HSE06 on r2SCAN+rVV10 geometries run on bilayer of α-In2Se3 (fourfold side down) in AbBcA CaAbC stacking, atomic planes listed from the bottom, A/B/C for anions and a/b/c for cations (remark: not checked against measurements; a layer's own planes slip at some shifts, so it may keep its form only by symmetry) finished: valence band maximum at 0.30 of the way from Γ to M relative to the upper vacuum level = -6.957 eV, fraction of the VBM probability density in layer 1 from the bottom = 0.00 %, fraction of the VBM probability density in layer 2 from the bottom = 100 %, E_CBM(Γ) − E_vac (top side) = -6.762 eV, layer 1 contribution to the CBM (layers counted from the bottom) = 94 %, layer 2 contribution to the CBM (layers counted from the bottom) = 6 %
HSE06 on r2SCAN+rVV10 geometries run on bilayer 3R-MoS₂ with stacking sequence AbA-BcB from bottom to top, atomic planes listed from the bottom, A/B/C for anions and a/b/c for cations (remark: not checked against measurements) finished: vacuum-aligned VBM at Γ (upper-side vacuum) = -5.979 eV, fraction of the VBM probability density in layer 1 from the bottom = 47 %, fraction of the VBM probability density in layer 2 from the bottom = 53 %, CB edge position (K point) vs. top vacuum level = -4.263 eV, layer 1 contribution to the CBM (layers counted from the bottom) = 100 %, layer 2 contribution to the CBM (layers counted from the bottom) = 0.00 %
HSE06 on r2SCAN+rVV10 geometries run on bilayer 3R-WS₂ with stacking sequence AbA-BcB from bottom to top, biaxial strain ε = -2%, site order: bottom to top, uppercase = anion (remark: not checked against measurements) finished: vacuum-aligned VBM at Γ (upper-side vacuum) = -5.940 eV, fraction of the VBM probability density in layer 1 from the bottom = 48 %, fraction of the VBM probability density in layer 2 from the bottom = 52 %, conduction band minimum at 0.53 of the way along Γ–K relative to the top vacuum level = -3.733 eV, layer 1 contribution to the CBM (layers counted from the bottom) = 57 %, layer 2 contribution to the CBM (layers counted from the bottom) = 43 %
DFT (LDA) run on stack of MoSe2, MoSe2 and WSe2 (bottom to top) in AbA BaB CbC stacking, site order bottom to top, uppercase = anion, coherently strained layers (remark: not checked against measurements) finished: Ev vs. top-surface vacuum level = -5.121 eV, E_CBM w.r.t. the vacuum above the top surface = -4.160 eV
rev-vdW-DF2 with spin-orbit coupling run on monolayer H-MoSTe (Te-Mo-S from bottom to top) on monolayer MoSe₂ with AbA BaB stacking, site order bottom to top, uppercase = anion, coherently strained layers (remark: not checked against measurements) finished: valence band edge vs. the vacuum level above the top surface (at 0.06 of the way along Γ→K) = -6.147 eV, fraction of the VBM probability density in layer 1 from the bottom = 2 %, fraction of the VBM probability density in layer 2 from the bottom = 98 %, CB edge position (K point) vs. top vacuum level = -5.434 eV, layer 1 contribution to the CBM (layers counted from the bottom) = 100 %, layer 2 contribution to the CBM (layers counted from the bottom) = 0.00 %
DFT (LDA) run on antiparallel bilayer of WSe2 in AbA CbC stacking, atomic planes listed from the bottom, A/B/C for anions and a/b/c for cations (remark: not checked against measurements) finished: Ev vs. top-surface vacuum level = -5.314 eV, E_CBM w.r.t. the vacuum above the top surface = -3.894 eV
rev-vdW-DF2 with spin-orbit coupling run on 3-layer stack of BN in Ab Bc Ca stacking, atomic planes listed from the bottom, A/B/C for anions and a/b/c for cations (remark: not checked against measurements) finished: valence band edge Ev(K) relative to the vacuum above the top surface = -5.764 eV, fraction of the VBM probability density in layer 1 from the bottom = 100 %, fraction of the VBM probability density in layer 2 from the bottom = 0.00 %, fraction of the VBM probability density in layer 3 from the bottom = 0.00 %, CBM energy at the M point referenced to the top-surface vacuum level = -1.555 eV, layer 1 contribution to the CBM (layers counted from the bottom) = 13 %
rev-vdW-DF2 run on a stack of α-In2Se3-type In2S3 (fourfold side down), α-In2Se3-type In2S3 (fourfold side down) and α-In2Se3-type In2S3 (fourfold side up) (bottom to top) in AbBcA BcCaB CbAaC stacking, sites lettered from the bottom, anions in capitals (remark: not checked against measurements; rough, as the gap is nearly or fully closed) finished: Ev vs. top-surface vacuum level = -5.593 eV, E_CBM w.r.t. the vacuum above the top surface = -5.626 eV
rev-vdW-DF2 run on an antiparallel bilayer of WS2 on MoS2 in AbA BaB stacking, sites lettered from the bottom, anions in capitals, strained to a common lattice (remark: not checked against measurements) finished: Ev vs. top-surface vacuum level = -5.628 eV, E_CBM w.r.t. the vacuum above the top surface = -4.390 eV
r2SCAN+rVV10 run on van der Waals stack of two oppositely oriented PtSe₂ monolayers in the AbC AcB arrangement, biaxial strain ε = -2%, site order: bottom to top, uppercase = anion (remark: not checked against measurements) finished: valence band edge vs. the vacuum level above the top surface (at 0.24 of the way along Γ→K) = -5.452 eV, fraction of the VBM probability density in layer 1 from the bottom = 53 %, fraction of the VBM probability density in layer 2 from the bottom = 47 %, conduction band minimum at 0.75 of the way along Γ–K relative to the top vacuum level = -4.501 eV, layer 1 contribution to the CBM (layers counted from the bottom) = 35 %, layer 2 contribution to the CBM (layers counted from the bottom) = 65 %
rev-vdW-DF2 run on a parallel bilayer of HfSe2 on ZrSe2 in AbC BcA stacking, sites lettered from the bottom, anions in capitals, strained to a common lattice (remark: not checked against measurements) finished: Ev vs. top-surface vacuum level = -5.654 eV, E_CBM w.r.t. the vacuum above the top surface = -5.373 eV
rev-vdW-DF2 with spin-orbit coupling run on 4-layer stack of H-MoTe2 in AbA BaB AbA BaB stacking, atomic planes listed from the bottom, A/B/C for anions and a/b/c for cations (remark: not checked against measurements) finished: vacuum-aligned VBM at Γ (upper-side vacuum) = -4.945 eV, fraction of the VBM probability density in layer 1 from the bottom = 10 %, fraction of the VBM probability density in layer 2 from the bottom = 40 %, fraction of the VBM probability density in layer 3 from the bottom = 40 %, fraction of the VBM probability density in layer 4 from the bottom = 10 %, conduction band minimum at 0.60 of the way along Γ–K relative to the top vacuum level = -4.161 eV
rev-vdW-DF2 with spin-orbit coupling run on a 4-layer stack of InSe in AbbA CaaC AbbA BaaB stacking, sites lettered from the bottom, anions in capitals (remark: not checked against measurements) finished: valence band edge vs. the vacuum level above the top surface (at 0.15 of the way along Γ→K) = -5.614 eV, fraction of the VBM probability density in layer 1 from the bottom = 16 %, fraction of the VBM probability density in layer 2 from the bottom = 36 %, fraction of the VBM probability density in layer 3 from the bottom = 33 %, fraction of the VBM probability density in layer 4 from the bottom = 14 %, E_CBM(Γ) − E_vac (top side) = -5.024 eV
r2SCAN+rVV10 run on 3-monolayer-thick MoSe₂ film stacked AbA/BcB/CbC from bottom to top, atomic planes listed from the bottom, A/B/C for anions and a/b/c for cations (remark: not checked against measurements) finished: vacuum-aligned VBM at Γ (upper-side vacuum) = -5.291 eV, fraction of the VBM probability density in layer 1 from the bottom = 18 %, fraction of the VBM probability density in layer 2 from the bottom = 60 %, fraction of the VBM probability density in layer 3 from the bottom = 22 %, conduction band minimum at 0.56 of the way along Γ–K relative to the top vacuum level = -4.096 eV, layer 1 contribution to the CBM (layers counted from the bottom) = 29 %
rev-vdW-DF2 with spin-orbit coupling run on monolayer H-WSTe (S-W-Te from bottom to top) on monolayer WSe₂ with AbA BaB stacking, site order bottom to top, uppercase = anion, coherently strained layers (remark: not checked against measurements) finished: valence band edge Ev(K) relative to the vacuum above the top surface = -3.771 eV, fraction of the VBM probability density in layer 1 from the bottom = 99 %, fraction of the VBM probability density in layer 2 from the bottom = 1 %, conduction band minimum at 0.56 of the way along Γ–K relative to the top vacuum level = -3.344 eV, layer 1 contribution to the CBM (layers counted from the bottom) = 4 %, layer 2 contribution to the CBM (layers counted from the bottom) = 96 %
rev-vdW-DF2 run on monolayer MoS2 on a polar monolayer of CuInP2Se6, 2×2 on 1×1 cells, the polar layer strained to fit, the polar layer's dipole away from MoS2, which lies on its side without the Cu (remark: not checked against measurements) finished: Ev vs. top-surface vacuum level = -5.852 eV, E_CBM w.r.t. the vacuum above the top surface = -4.827 eV
rev-vdW-DF2 run on a bilayer of α-In2Se3-type Ga2S3 (fourfold side up) on α-In2Se3-type Ga2S3 (fourfold side down) in AbBcA BaCcB stacking, sites lettered from the bottom, anions in capitals (remark: not checked against measurements) finished: Ev vs. top-surface vacuum level = -5.501 eV, E_CBM w.r.t. the vacuum above the top surface = -3.970 eV
optB86b-vdW run on bilayer of GaSe-type Ga2SSe (Se-Ga-Ga-S from the bottom) on H-MoTe2 in AbA BccB stacking, site order bottom to top, uppercase = anion, coherently strained layers (remark: not checked against measurements) finished: Ev vs. top-surface vacuum level = -5.396 eV, E_CBM w.r.t. the vacuum above the top surface = -4.407 eV
rev-vdW-DF2 with spin-orbit coupling run on MoSSe/MoSe₂ heterobilayer with AbA CaC stacking (MoSSe on top, Se-Mo-S from bottom to top), site order bottom to top, uppercase = anion, coherently strained layers (remark: not checked against measurements) finished: vacuum-aligned VBM at Γ (upper-side vacuum) = -6.029 eV, fraction of the VBM probability density in layer 1 from the bottom = 28 %, fraction of the VBM probability density in layer 2 from the bottom = 72 %, conduction band minimum at 0.55 of the way along Γ–K relative to the top vacuum level = -4.836 eV, layer 1 contribution to the CBM (layers counted from the bottom) = 57 %, layer 2 contribution to the CBM (layers counted from the bottom) = 42 %